At the DFT-LDA level, BaPb2Br3I3 in P-6 (remark: doubtful: it includes the strain energy of another functional's geometry) shows an excess enthalpy over a mechanical mixture of P-62m BaBrI and P-62m PbBrI of 8.462 meV atom⁻¹.